Calculated properties

Within DFT (r2SCAN), Ba2Sr3Pd (space group Immm) is found to have a shear elastic modulus of 8.2 GPa, a Young's modulus (Y) of 20.3 GPa, a Poisson's ratio σ of 0.24, a mass density of 3.49 g/cm^3, an incompressibility K of 12.8 GPa and a universal elastic anisotropy index of 0.48.
Co2PdPt8 (space group C2/m) was studied in DFT (r2SCAN), where its μ$_{0M}$ equals 0.48 T and its degree of spin polarisation at the Fermi energy equals -24 %.